* LaCoPt4 in #191: DFT (PBEsol) formation energy -0.61 eV per atom